Simulation summary

Formula & Space group & Case & Theory & Remark & Result \\
\hline
chalcopyrite AgInS2 & I-42d & Nb substituting for In, 1 in 10 & TASK & - & net spin magnetisation per cell 2 μ_B; maximum site-projected spin moment 1.387 μ_B \\
ZrRhAs & P-62m, #189 & - & PBEsol & - & stiffness matrix element C33 277.9 GPa; stiffness matrix element C44 97.77 GPa; VRH Poisson's ratio 0.316; longitudinal sound velocity vl (polycrystalline) 5.699 km s⁻¹; transverse wave speed cT in a polycrystalline solid 2.955 km s⁻¹; Debye characteristic temperature from elastic data 389.1 K \\
(100) Rh2CoSn surface & I4/mmm, #139 & d_slab = 8.0 Å & LDA & - & net spin moment 0.55 Bohr magnetons per atom \\
Cd2Sn2SeS2Te & P4mm & - & HSE06 & doubtful: it includes the strain energy of another functional's geometry & mixing enthalpy with respect to P4mm Cd2Sn2Se3Te and P4mm Cd2Sn2S3Te 8.173 meV per atom \\
MgSc2HfN4 & P2/m, #10 & - & PBEsol & - & N(E) within ~0.4 eV of EF 0.065 states/eV per atom \\
(110) BaZnOS surface & Pca21, #29 & d_slab = 10.2 Å & WC & - & electron affinity (EA) 1.62 eV \\
VPO5 & - & neutral vanadium vacancy (Vac_V) in a sheet, 28-site supercell & HSE12s & doubtful & electron affinity (EA) 7.12 eV \\
Ca2InBi5 & I4/mmm, #139 & neutral Bi vacancy (VBi) (next to 8 Bi and 4 Ca), 32-site supercell & r2SCAN & - & N(E) within ~0.4 eV of EF 0.472 states/eV per atom \\
La2MnNiO6 & P21/c, #14 & neutral O interstitial (O_i), relative to the pure elements, supercell of 40 atoms & HSE06 & doubtful: the cells may differ in a second way, such as a distortion that only some of them made, so their differences needn't come from the stated change & formation energy E_f 2.29 eV \\
Ta17CuN18 & R3m, #160 & - & PBEsol & - & N(E) within ~0.4 eV of EF 0.201 states/eV per atom \\
CoAu2In2 & P3m1 & Ga substituting for Au (11-fold site), 1 in 12 & SOGGA & - & N(E) within ~0.4 eV of EF 0.790 states/eV per atom; maximum site-projected spin moment 1.192 μ_B \\
TaSn3S8 & P2/m, #10 & neutral Cu interstitial defect (Cu_i), relative to the pure elements, supercell of 24 atoms & r2SCAN+D3(BJ) & - & formation energy E_f -0.16 eV \\
cubic ReO3 & - & Br-on-O substitution (BrO), 1 of 24 replaced & LDA & doubtful: it includes the strain energy of another functional's geometry & energy of substitution 3.54 eV \\
RbAuSeS2 & C2/c & (100) surface, 9.1 Å film & rev-vdW-DF2 & doubtful: the cells may differ in a second way, such as a distortion that only some of them made, so their differences needn't come from the stated change & calculated band gap 1.56 eV \\
(111) Ba2IrO6 surface & Fm-3m, #225 & d_slab = 14.0 Å & LDA & doubtful: it includes the strain energy of another functional's geometry & surface energy 0.41 J/m2 \\
(110) PdNiZnIn surface & F-43m, #216 & d_slab = 6.5 Å & LDA & - & N(E) within ~0.2 eV of EF 0.518 states/eV per atom \\